Calculated properties

Cu4Sc3 (I4/mmm); r2SCAN; mean Bader charge (Sc) 1.26 e; mean Bader charge (Cu) -0.90 e
BiAg5Cl12 (P-1); r2SCAN+rVV10; field gradient Vzz (Bi) 12.9 ×10²¹ V/m²; field gradient's asymmetry (Bi) 0.24; quadrupole coupling size (Bi) 131 MHz; highest NQR line (Bi) 21.8 MHz
C8H12N6O3 (P-1); r2SCAN; r2SCAN gap without the coupling 3.48 eV
K4P4O12·2H2O (P-1); r2SCAN; mean electron effective mass 0.55 m_e
V2LaRb3O8 (P21/m); r2SCAN; electrons per atom (filled shells, V 3d) 3.0; band centre from the valence band top (filled shells, V 3d) -2.67 eV; electrons per atom (filled shells, O 2p) 4.9; band centre from the valence band top (filled shells, O 2p) -1.61 eV
Zn2NiZr (Cmcm); r2SCAN; field gradient Vzz (Zr) 4.33 ×10²¹ V/m²; field gradient's asymmetry (Zr) 0.06; quadrupole coupling size (Zr) 18.4 MHz; highest NQR line (Zr) 5.52 MHz; field gradient Vzz (Ni) 4.23 ×10²¹ V/m²; field gradient's asymmetry (Ni) 0.30
ZnCu15 (P4/mmm); r2SCAN; interband ε2 (3 eV) 6.7; interband ε2 (5 eV) 7.2
ThGaKCl6 (P-31c); r2SCAN+rVV10; electron mass (in the ab plane) 16 m_e; electron mass (along c) 6.1 m_e
CaCu2In5 (Immm); r2SCAN; quadrupole coupling size (Cu) 6.54 MHz; highest NQR line (Cu) 3.39 MHz
V5MnMgO12 (P1); r2SCAN+U; site moments (Mn) 4.10 μB
Hf2Pd5Pt5 (C2/m); r2SCAN; electrons per atom (filled shells, Hf 5d) 2.8; band centre from the Fermi level (filled shells, Hf 5d) -3.48 eV; electrons per atom (filled shells, Pd 4d) 9.3; band centre from the Fermi level (filled shells, Pd 4d) -2.87 eV; electrons per atom (filled shells, Pt 5d) 9.0; band centre from the Fermi level (filled shells, Pt 5d) -3.23 eV
Gd10C4Cl17 (P-1); r2SCAN+rVV10; electron mass (along a) 1.5 m_e; electron mass (at 6° from c) 5.9 m_e
NiCuAgF6 (P-31c); r2SCAN+U; electron mass (in the ab plane) 4.6 m_e
CaCuRhF6 (P42nm); r2SCAN; energy above hull 128 meV/atom; cohesive energy 4.30 eV/atom; density 4.41 g/cm³
MnLi3SbO6 (C2); r2SCAN+U; electron density of states mass 7.6 m_e; effective density of conduction states at 300 K 5.2e+20 per cm³; distance to the next conduction band of its spin 0.13 eV; hole mass 5.9 m_e; hole density of states mass 14 m_e; effective density of valence states at 300 K 1.3e+21 per cm³
ZrSc6Y2 (P6/mmm); r2SCAN; mean Bader charge (Y) 0.52 e; mean Bader charge (Sc) 0.17 e; mean Bader charge (Zr) -2.05 e
ordered YGa0.75Al0.25 (Pmm2); r2SCAN; bulk modulus 70 GPa
CaTeO3 (calcium tellurite) (P21/c); r2SCAN; formation energy -2.1 eV/atom; vs observed: CaTeO3 (phase not stated): formation enthalpy = -1123 kJ/mol, or -2.328 eV/atom
BaCoSiO4 (P63); r2SCAN+U; electrons per atom (filled shells, O 2p) 5.3; band centre from the valence band top (filled shells, O 2p) -3.04 eV
Au2Rh2Ca7 (Imm2); r2SCAN; formation energy -0.5 eV/atom
FeNiTe2 (P-4m2); r2SCAN+rVV10; electrons per atom (filled shells, Ni 3d) 8.9; band centre from the Fermi level (filled shells, Ni 3d) -1.79 eV; electrons per atom (filled shells, Fe 3d) 6.6; band centre from the Fermi level (filled shells, Fe 3d) -3.18 eV; electrons per atom (filled shells, Te 5s) 1.9; band centre from the Fermi level (filled shells, Te 5s) -11.66 eV
Sn4Au2Ni (C2/m); r2SCAN; elastic constant (C44) 48.2 GPa; elastic constant (C55) 36.3 GPa; elastic constant (C66) 34.4 GPa; elastic constant (C15) -18.1 GPa; elastic constant (C25) 2.9 GPa; elastic constant (C35) 15.1 GPa
Tl2MgSe2O6 (R-3m); HSE06; computed band gap 4.1 eV
PdHg2Rb2Br4Cl4 (C2/m); r2SCAN+rVV10; volume 29 Å³/atom
Zn4SrSi2 (Cmmm); r2SCAN; shear modulus 39.6 GPa; Young's modulus 101 GPa; Poisson ratio 0.27; density 5.44 g/cm³; hydrostatic bulk modulus 73.2 GPa; universal anisotropy index 0.47
Al2ZnNb (P4/mmm); r2SCAN; quadrupole coupling size (Zn) 11.6 MHz; highest NQR line (Zn) 3.48 MHz; field gradient Vzz (Al) 2.30 ×10²¹ V/m²; field gradient's asymmetry (Al) 0.02; quadrupole coupling size (Al) 8.15 MHz; highest NQR line (Al) 2.45 MHz
LaSc2Fe9 (R-3m); r2SCAN; site moments (La) -0.31 μB; site moments (Sc) -0.70 μB
ZnMg5 (P4/mmm); r2SCAN; mean Bader basin volume (Mg) 18.5 Å³; mean Bader basin volume (Zn) 32.8 Å³
AuCoO2 (P63/mmc); r2SCAN+U; formation energy -0.9 eV/atom
Sn4In3Ag2 (C2/m); r2SCAN; plasma frequency 6.32 eV; rms Fermi velocity 9.50 ×10⁵ m/s; resistivity times mean free path 12.3 ×10⁻¹⁶ Ω m²; lowest plasma frequency 5.67 eV; highest plasma frequency 6.97 eV; resistivity times mean free path along best axis 10.5 ×10⁻¹⁶ Ω m²
AlPd12V3 (P4/mmm); r2SCAN; net magnetic moment 0.0 μB/atom
Al2ZnTe2Se2 (C2); r2SCAN+rVV10; electron mass (at 2° from a) 0.18 m_e; electron mass (along b) 0.30 m_e; electron mass (at 2° from the normal to the ab plane) 0.35 m_e